DFT results

Crystal & Space group & System & Method & Remark & Result \\
\hline
β-MoGe₂ & - & - & rMS-RPBEl & - & electronic density of states near the Fermi level (within about 0.2 eV) 0.188 states/eV per atom; average Fermi velocity 4.069 10⁵ m/s \\
Al₂MoW & Pm & constrained to the WMoNi₂ lattice & HSE06 & - & electronic density of states near the Fermi level (within about 0.2 eV) 0.348 states/eV per atom \\
Al₅PtIr₄ & P4/mmm & - & PBEsol & - & electronic density of states near the Fermi level (within about 0.2 eV) 0.200 states/eV per atom; Hill-averaged shear modulus G_H 97.41 GPa; Hill-averaged Young's modulus 256.6 GPa; elastic stiffness c11 405.3 GPa; elastic stiffness c12 117.8 GPa; elastic stiffness c13 202.1 GPa \\
InCu₄Fe & F4̄3m & - & LDA & not the ground state & electronic density of states near the Fermi level (within about 0.2 eV) 1.133 states/eV per atom; spin polarisation of the electronic states near the Fermi level -63.22 %; largest local spin magnetic moment μ_spin 2.546 μ_B \\
ScBe₅ & P6/mmm & - & WC+SOC & - & electronic density of states near the Fermi level (within about 0.2 eV) 0.286 states/eV per atom \\
PtRuZrSc & F4̄3m & - & HSE06 & - & electronic density of states near the Fermi level (within about 0.2 eV) 0.611 states/eV per atom; average Fermi velocity 4.938 10⁵ m/s; elastic stiffness c11 129.3 GPa; elastic stiffness c12 194.4 GPa; elastic stiffness c44 70.54 GPa \\
HfTiSSe₃ & P3m1 & pressurized to 1.5 GPa & rVV10 & - & electronic density of states near the Fermi level (within about 0.2 eV) 0.184 states/eV per atom \\
NiNb₅ & Cmmm & pressurized to 10 GPa & LDA & - & electronic density of states near the Fermi level (within about 0.2 eV) 0.948 states/eV per atom \\
Ni₂PdVGe₂ & P4mm & - & LDA & - & electronic density of states near the Fermi level (within about 0.2 eV) 0.924 states/eV per atom \\
AuZr & P4/mmm & constrained to the TiAu lattice & PBEsol+SOC & - & electronic density of states near the Fermi level (within about 0.2 eV) 0.724 states/eV per atom; average Fermi velocity 6.674 10⁵ m/s \\
Sn₂PtCdO₆ & Cmmm & uniaxial [001] strain of -1.5% & BLYP & - & electronic density of states near the Fermi level (within about 0.2 eV) 0.098 states/eV per atom; strain-induced change in total energy 1.825 meV per atom; uniaxial stress (tension positive) -2.847 GPa \\
NiTiGe & P4/nmm & - & LDA & - & electronic density of states near the Fermi level (within about 0.2 eV) 0.507 states/eV per atom \\
SrCa2LaNi & P4/mmm & -2.25% biaxial strain in the (100) plane, other dimensions held & vdW-DF-cx & - & electronic density of states near the Fermi level (within about 0.2 eV) 0.767 states/eV per atom; strain-induced change in total energy 8.733 meV per atom; average in-plane stress (tensile positive) -1.874 GPa \\
TaBa₂O₄ & I4/mmm & - & HSE06 & - & electronic density of states near the Fermi level (within about 0.2 eV) 0.240 states/eV per atom; Hill-averaged shear modulus G_H 51.72 GPa; Hill-averaged Young's modulus 135.0 GPa; elastic stiffness c11 214.4 GPa; elastic stiffness c12 52.81 GPa; elastic stiffness c13 77.87 GPa \\
CaYSeS & R3m & +3.6% shear strain between [0001] and [1-100] & LDA & - & electronic density of states near the Fermi level (within about 0.2 eV) 0.336 states/eV per atom; average Fermi velocity 6.483 10⁵ m/s; strain-induced change in total energy 6.339 meV per atom; shearing stress (τ) 2.607 GPa \\
TiHfCAs & P-6m2 & - & HSE06 & - & electronic density of states near the Fermi level (within about 0.2 eV) 0.483 states/eV per atom \\
Mo₄W₃Nb₂ & P3̄m1 & biaxially strained by -1% in the (0001) plane & r2SCAN & - & electronic density of states near the Fermi level (within about 0.2 eV) 0.425 states/eV per atom; strain-induced change in total energy 4.121 meV per atom; average in-plane stress (tensile positive) -4.029 GPa \\
ZnTi₂Zr₃ & P4/mmm & - & r2SCAN & - & electronic density of states near the Fermi level (within about 0.2 eV) 1.329 states/eV per atom \\
Mo₆TaTi & Amm2 & - & r2SCAN & - & electronic density of states near the Fermi level (within about 0.2 eV) 0.519 states/eV per atom \\
TiNbRu2 & P4/mmm & +3.6% shear strain between [100] and [001] & WC & - & electronic density of states near the Fermi level (within about 0.2 eV) 1.066 states/eV per atom; average Fermi velocity 3.118 10⁵ m/s \\
Sc2PdCu & P4/mmm & - & HSE06 & - & electronic density of states near the Fermi level (within about 0.2 eV) 0.588 states/eV per atom; average Fermi velocity 5.952 10⁵ m/s \\
KCsO₂Cl & Cm & - & WC & - & electronic density of states near the Fermi level (within about 0.2 eV) 1.801 states/eV per atom \\
TlOsOCl₄ & C2/m & biaxially strained by +2% in the (100) plane & r²SCAN+rVV10 & - & electronic density of states near the Fermi level (within about 0.2 eV) 0.472 states/eV per atom; strain-induced change in total energy 9.152 meV per atom; average in-plane stress (tensile positive) 3.219 GPa \\
YSr₂S₃ & P3̄m1 & - & OFR2 & - & electronic density of states near the Fermi level (within about 0.2 eV) 0.251 states/eV per atom \\
SrPtAs & P-6m2 & - & PBEsol & - & electronic density of states near the Fermi level (within about 0.2 eV) 0.492 states/eV per atom; average Fermi velocity 5.856 10⁵ m/s; direction-averaged Drude plasma frequency 4.778 eV; in-plane Drude plasma frequency 5.630 eV; ω_p ∥ c 2.260 eV; (ρλ)_avg over directions 14.90 10⁻¹⁶ Ω m² \\
RhIrScMg & F4̄3m & - & revTPSS & - & electronic density of states near the Fermi level (within about 0.2 eV) 0.417 states/eV per atom; average Fermi velocity 7.561 10⁵ m/s \\
CuNb₂Ti₃ & P4/mmm & - & HSE06 & - & electronic density of states near the Fermi level (within about 0.2 eV) 1.123 states/eV per atom \\
rock-salt InP & Fm-3m & -1.5% uniaxial strain along [111] & M06-SX & - & electronic density of states near the Fermi level (within about 0.2 eV) 0.370 states/eV per atom; average Fermi velocity 8.566 10⁵ m/s; strain-induced change in total energy 1.624 meV per atom; uniaxial stress (tension positive) -1.302 GPa \\
Ga₃NAs₂ & P3m1 & pressurized to 3 GPa & HSE06 & - & electronic density of states near the Fermi level (within about 0.2 eV) 0.063 states/eV per atom \\
SrRhSn & P4/nmm & - & r²SCAN+SOC & doubtful: the average over energy may be far from the value at the Fermi level itself, and can even change the other way & electronic density of states near the Fermi level (within about 0.2 eV) 0.775 states/eV per atom \\
SnPt₅Si & P4/mmm & - & r²SCAN+SOC & - & electronic density of states near the Fermi level (within about 0.2 eV) 0.154 states/eV per atom \\
Rh₂ZnMgN₂ & P4/mmm & - & PBEsol & - & electronic density of states near the Fermi level (within about 0.2 eV) 0.640 states/eV per atom; Hill-averaged shear modulus G_H 66.70 GPa; Hill-averaged Young's modulus 177.3 GPa; elastic stiffness c11 206.5 GPa; elastic stiffness c12 93.30 GPa; elastic stiffness c13 129.4 GPa \\